Simulation summary

compound  space group  case  theory  remark  result  observed
YbRhIn5  P4/mmm  -  r²SCAN+SOC  doubtful  near-Fermi-level density of states (DOS, window half-width ≈ 0.4 eV) 1.394 states/eV per atom  -
RhAuIn4  -  (101)-cut slab, ≈7-Å-thick layer, film plane {111} in the underlying cubic frame, outermost In exchanged for Tl  HISS+SOC  -  theoretical electronic band gap 0.00 eV  -
KAcCl4  P4/mmm, no. 123  -  r²SCAN+D3(BJ)-ATM+SOC  -  formation energy per atom -2.73 eV atom⁻¹  -
D019 WCo3  P63/mmc, no. 194  substitutional Nb impurity at the W site (NbW), 1-in-6 replacement  r2SCAN  -  unit-cell edge length a 5.069 Å; c 4.094 Å; average distance from the dopant site to its 12 nearest neighbors 2.558 Å; volumetric strain based on volume per atom 0.206 %  -
CaRh2GaSi  I4mm, no. 107  -  BEEF-vdW  -  near-Fermi-level density of states (DOS, window half-width ≈ 0.4 eV) 0.414 states/eV per atom  -
MgHf4N5  I4/m, no. 87  -  v2-sregTM  -  near-Fermi-level density of states (DOS, window half-width ≈ 0.2 eV) 0.209 states/eV per atom  -
Hf2Co2In  -  (100)-cut slab, thickness: approx. 7 Å, indexing: ordered cell, substitution: Ir for outermost Co  rev-vdW-DF2  -  near-Fermi-level density of states (DOS, window half-width ≈ 0.2 eV) 0.747 states/eV per atom  -
CaPdAlSi2  I-4m2  (100) surface, 6.1 Å film  r2SCAN  doubtful  near-Fermi-level density of states (DOS, window half-width ≈ 0.2 eV) 0.444 states/eV per atom  -
Co2ZnGe  P4/mmm  (110) surface, 4.0 Å film  r2SCAN  -  net magnetization 0.77 μB/atom  -
CdInAlSe4  I-4  S substituting for Se, 1 in 20  r²SCAN+D3(BJ)  doubtful: it includes the strain energy of another functional's geometry  ΔE_sub -0.32 eV  -
CdGa2SiO6  P-3m1, no. 164  neutral missing Ga atom (VGa), periodic cell with 40 atoms  r²SCAN-L  -  cell spin magnetic moment 3 Bohr magnetons; maximum site-projected spin moment 0.657 Bohr magnetons  -
NiCu5Al4  P3m1, no. 156  -  PBEsol  -  near-Fermi-level density of states (DOS, window half-width ≈ 0.4 eV) 0.501 states/eV per atom; VRH shear modulus G 45.81 GPa; modulus of elasticity (Hill average) 122.1 GPa; C11 196.7 GPa; C12 101.6 GPa; C13 74.31 GPa  -
ZrPd2Cu  -  (100)-cut slab, t_film ≈ 8 Å, surface ∥ parent {110}_tet  HSE06  -  theoretical electronic band gap 0.00 eV  -
Sc3C  R-3m, no. 166  (11-20) facet, 4.9 Å thick  HISS  -  theoretical electronic band gap 0.00 eV  -
Ba2SrEuPd4Zn4  C2/m  -  PBEsol  -  formation energy per atom -0.51 eV atom⁻¹  -
wurtzite ZnSe  P63mc  Ta substituting for Zn, 6.25% Ta  DD-r²SCANH  -  theoretical largest gap near E_F 1.358 eV; theoretical energy gap between occupied and unoccupied states 0.726 eV; cell spin magnetic moment 3 Bohr magnetons; maximum site-projected spin moment 1.602 Bohr magnetons  undoped ZnSe (wurtzite, P63mc): band gap = 2.8 eV
SrAu2Cu  R-3m, no. 166  (10-10) facet, 7.7 Å thick  r2SCAN  -  vacuum work function 3.46 eV  -
Pt2Si  P31m, no. 157  substitutional Fe impurity at the Si site (FeSi) (9-fold site), 1-in-9 replacement  PBEsol  -  ΔE_sub 2.43 eV  -
In5GaAs2Sb4  Pm, no. 6  neutral missing In atom (VIn) (site 2 of 5), 24-atom host supercell, chemical potentials taken from the elemental phases  PBEsol  -  defect formation energy 0.65 eV  -
Au2BrI  Cmme, no. 67  neutral I self-interstitial (I_i), periodic cell with 32 atoms  r²SCAN+D3(BJ)  -  largest displacement magnitude among host-lattice atoms 3.331 Å  -
Rb2AuCuTe2  C2/m, no. 12  -  PET-OMAD-S (machine-learned potential)  -  VRH shear modulus G 5.88 GPa; modulus of elasticity (Hill average) 15.46 GPa; ν (Hill average) 0.315; longitudinal wave velocity of the polycrystalline aggregate 2.085 km/s; transverse acoustic velocity v_T in polycrystalline form 1.084 km/s; elastic-constant Debye temperature T_D 107.5 K  -
La2Co3NiSi4  P-4m2, no. 115  neutral missing Co atom (VCo) (site 1 of 3), periodic cell with 30 atoms  PBEsol  -  near-Fermi-level density of states (DOS, window half-width ≈ 0.4 eV) 0.786 states/eV per atom; degree of spin polarisation around E_F 0.25 %; cell spin magnetic moment 2.399 Bohr magnetons; maximum site-projected spin moment 0.546 Bohr magnetons  -
V3Al2C  P4132, no. 213  substitutional Cd impurity at the Al site (Cd_Al), 1-in-8 replacement  MS-PBEl  -  near-Fermi-level density of states (DOS, window half-width ≈ 0.4 eV) 0.489 states/eV per atom  -
Mg4La2AuAg  Amm2, no. 38  (110) facet, 9.9 Å thick  HSE06  -  near-Fermi-level density of states (DOS, window half-width ≈ 0.2 eV) 0.555 states/eV per atom  -
Sb4Te3  R-3m, no. 166  (11-20) facet, 10.8 Å thick  HSE06  doubtful: it includes the strain energy of another functional's geometry  surface energy per unit area 0.43 J/m2  -
Mo4As3P  Pm, no. 6  -  OFR2  doubtful: the average over energy may be far from the value at the Fermi level itself, and can even change the other way  near-Fermi-level density of states (DOS, window half-width ≈ 0.4 eV) 0.639 states/eV per atom  -
Ga4N3P  Pm, no. 6  substitutional As impurity at the N site (AsN) (site 3 of 3), 1-in-12 replacement  r2SCAN  -  ΔE_sub 1.18 eV  -
Mo2Zn  P-3m1, no. 164  (10-10) facet, 19.1 Å thick  r2SCAN  -  vacuum work function 3.91 eV  -
Y2MnGa3  P63/mmc, no. 194  (10-10) facet, 4.8 Å thick  HSEsol  doubtful  near-Fermi-level density of states (DOS, window half-width ≈ 0.2 eV) 0.358 states/eV per atom  -
FeCo2Ni  P4mm  (110) surface, 7.0 Å film  BEEF-vdW  -  net magnetization 1.71 μB/atom  -
BaAu2Si  I41/amd, no. 141  (110) facet, 9.4 Å thick  LAK  -  vacuum work function 3.10 eV  -
LuPO4  I41/a  (001) surface, 13.7 Å film  PBEsol  -  E_vac − E_CBM 2.23 eV  -